{"formula": "zinc-blende aluminum phosphide", "sg": "F4̄3m", "case": "substitutional Sc impurity at the Al site (Sc_Al)", "xc": "r2SCAN", "distance from the Sc atom to its nearest neighbour, P (charge 0) [Å]": 2.51, "displacement of the Sc atom from the lattice site (charge 0) [Å]": 0.09}